DFT results

SiO2/Si0.75Ge0.25(001) stack with the Si0.75Ge0.25 coherently strained to silicon, O atom (bonded to 2 Si at 1.61 Å with an angle of 157°; 3.5 Å from the defect's centre; 2.2 Å into the amorphous SiO2 from the interface) at a Si dangling bond (backed by three Si) with As in place of the Si (charge 0; 0.6 Å into the Si0.75Ge0.25 from the interface) in a stack
functional: PBEsol ΔSCF on HSE06 geometries
remark: atoms' shifts narrowly missed their lab check; one small model of the interface; the alloy is an ordered stand-in
O 1s binding energy shift relative to the average inside the defect-free amorphous SiO2: -0.14 eV
O 1s initial-state shift with respect to the average binding energy in the interior of the amorphous SiO2 without the defect: 0.12 eV
total minus initial-state O 1s BE shift, both measured from the mean line inside the amorphous SiO2 with the defect absent: -0.26 eV

CH3NC(CH)O* → CH3NC(C)O* + H* on Ru(10-11)
functional: rev-vdW-DF2
remark: not checked against measurements
reaction energy E_rxn, non-interacting separate adsorbates: -0.41 eV

the reaction CH3CH(CH3)CH3* → CH3CH(CH2)CH3* + H* on Al/Ni-terminated NiAl(110)
functional: optB88-vdW//rev-vdW-DF2
remark: the same calculation in rev-vdW-DF2 missed its lab check
forward activation barrier from the adsorbed reactant: 1.50 eV
E_TS relative to the gas-phase reactant: 1.05 eV

GaN (wurtzite), Y content 41.7% of cation sites, zero stress, one Ga28Y20N48 special quasirandom structure (SQS), single-domain
functional: DFT-LDA
remark: the same calculation in r2SCAN+rVV10 missed its lab check
piezoelectric strain coefficient d33: 27.1 pm/V
piezoelectric strain coefficient d31: -11.6 pm/V
piezoelectric strain coefficient d15: -6.8 pm/V
thin-film piezoelectric coefficient d33,f along c, substrate-clamped: 11.65 pm/V

4H-CSi, Mg-for-Si substitution (Mg_Si), at a cubic (k) Si lattice site, total spin moment 3 μB in the +1 charge state and 2 μB in the 0 charge state
functional: HISS
remark: such values missed their lab check
vertical emission energy for radiative capture of an electron by the defect in charge state +1: 2.70 eV
optical ionization energy (vertical) for electron detrapping from charge 0: 3.56 eV
vertical emission energy for radiative hole capture at charge state 0: 0.12 eV
vertical photoionization energy for hole emission from charge state +1: 0.98 eV

Hf0.5Zr0.5O2:(Lu,Nb) in the polar Pca2₁ phase, on 12.5% and 12.5% of cation sites respectively, stress-free, Hf12Zr12Lu4Nb4O64 SQS supercell, one configuration
functional: r²SCAN+rVV10
volume per cation: 33.58 Å³
mean polar displacement of the anions from their fluorite sites: 0.288 Å

bare Ge(100), with buckled dimers (p(2×2)), surface Ge atom (bonded to 3 Ge, and to Mo of the adsorbate; 0.5 Å below the adsorbate-free surface's top heavy atom) beside intact adsorbed MoO2Cl2, coverage 0.78 per nm²
functional: r²SCAN on r²SCAN+rVV10 geometries
Bader charge on Ge in the ground state: -0.04 e
Bader charge on core-ionised Ge, counting the hole's positive charge: -0.38 e

bare C54 TiSi2(001) surface, reaction Ru(tmm)(CO)3 → Ru(tmm)(CO)2* + CO* (Ru(tmm)(CO)3 = tricarbonyl(trimethylenemethane)ruthenium) at a full inhibitor layer of aniline (bound by aniline → C6H6N* + H*; 4.5 per nm²), less one molecule per cell,, cell footprint 1.57 nm²
functional: rev-vdW-DF2//r²SCAN+rVV10
remark: not checked against measurements; a spectator ligand has slipped on or left its metal; from a constrained structure, not a true saddle; other bonds change too; the inhibitors move aside, over an unknown barrier; the slab has a lower form; the top may be a constrained point on the way into the layer
ΔE_TS (vs. separated reactants): 0.78 eV
activation barrier relative to the adsorbed state: 1.35 eV
TS energy on the inhibited surface relative to that on the uninhibited surface, each at its best site: 3.04 eV